Q: What does ωB97M-V//r2SCAN+rVV10 give for Hf(NO3)4 adsorbed on a full inhibitor layer of acetic acid (bound by AcOH + OH* → C2H3O2* + H2O; 3.4 per nm²) on a-SiO₂ with a surface OH coverage of 4.1 per nm² (lateral cell area: 1.45 nm²) (remark: not checked against measurements; one patch of a glass that a learned potential made; the slab has a lower form)?
A: The energy of molecular adsorption, with negative values meaning bound is -1.55 eV.

Task: estimate the rev-vdW-DF2//r2SCAN+rVV10 result for (cyclopentadienyl)tris(dimethylamido)hafnium adsorbed on a full inhibitor layer of N,N-dimethylaniline (bound by PhNMe2 → C8H10N* + ½ H2; 2.0 per nm²), less one molecule per cell, on bare W(110) (1.48 nm² cell) (remark: not checked against measurements).
Answer: energy of molecular adsorption, with negative values meaning bound -1.78 eV

Q: What does optB88-vdW//r2SCAN+rVV10 give for pentakis(dimethylamido)tantalum adsorbed on a full inhibitor layer of (dimethylamino)trimethylsilane (bound by SiMe3(NMe2) → SiC5H14N* + ½ H2; 1.9 per nm²), less one molecule per cell, on bare Ru(0001) (1.57 nm² cell) (remark: not checked against measurements)?
A: The energy of molecular adsorption, with negative values meaning bound is -1.56 eV.

Q: What does HSE06-D3(BJ)//r2SCAN+rVV10 give for tricarbonyl(trimethylenemethane)ruthenium adsorbed on Si₃N₄ (amorphous, 4.3 F and 4.3 NH per nm² of surface) (lateral cell area: 1.16 nm²) (remark: not checked against measurements; one patch of a glass that a learned potential made; the slab has a lower form)?
A: The energy of molecular adsorption, with negative values meaning bound is -0.77 eV.